Sr4Po3S (space group Pm-3m) | optB88-vdW (remark: doubtful: the cell and its end members may not have kept one structure) | E_mix (ref. SrPo and SrS, both Fm-3m): 102.0 meV atom⁻¹
PoSSr2 (space group P4/mmm, tetragonal) | rSCAN | E_mix (ref. SrPo and SrS, both Fm-3m): 153.3 meV atom⁻¹